{"compound": "rearranged form of amorphous HfO2 with F, then modified (added HF: 0.8 per nm²)", "system": "recoil ejection of OH from the surface, OH with 2 O-Hf bonds to the surface given a translational kick straight out along the normal, its O starting 2.52 Å under the highest atom, in a 1.19 nm² cell at 0 K", "method": "PBEsol on r²SCAN geometries", "remark": "not checked against measurements; a learned potential made the glass", "ΔE for removal of neutral OH to infinity (all atoms frozen) [eV]": 6.77}
{"compound": "initially adsorbate-free Al(111) slab with F added at an areal density of 7.3 nm⁻²", "system": "recoil ejection of F from the surface, F knocked outward at 0° to the surface normal, no atom higher, 1 F-Al bond to the substrate, 0.83 nm² supercell at 0 K", "method": "DFT (r2SCAN)", "remark": "this method missed its lab check on differences between elements' cohesive energies", "rigid dissociation energy for loss of neutral F (no atoms relaxed) [eV]": 7.01}
{"compound": "initially bare Mo(110), then modified (added Cl: 4.8 per nm²)", "system": "recoil ejection of Cl from the surface, kick along the outward normal to the Cl atom, which has 3 Cl-Mo bonds to the surface and lies 0.01 Å below the highest atom, 0.84 nm² cell at 0 K", "method": "DFT (r2SCAN)", "remark": "this method missed its lab check on differences between elements' cohesive energies", "rigid dissociation energy for loss of neutral Cl (no atoms relaxed) [eV]": 4.49}
{"compound": "TiN(100) with each replaced N exchanged for 3 Cl, 2.8 per nm², starting from the bare surface", "system": "recoil ejection of TiCl from the surface, outward-normal kick to the whole TiCl group incl. shared ligands, 1 Ti-N, 3 Ti-Cl and 1 Cl-Ti bonds to the surface, Ti 0.48 Å below the highest atom, 0.71 nm² cell, 0 K", "method": "RPBE on r²SCAN geometries", "remark": "not checked against measurements", "ΔE for removal of neutral TiCl to infinity (all atoms frozen) [eV]": 6.92}